Cs2Sr2BiAs in P4mm by r²SCAN => electron effective mass m* 0.21 m0
BiSb3STe5 in Pm by r2SCAN+D3(BJ) => electron effective mass m* 0.11 m0
MgCd3Zn2Se6 in P3m1 by PBEsol => electron effective mass m* 0.09 m0
AgBiSF2 in Cmcm by LDA => electron effective mass m* 0.46 m0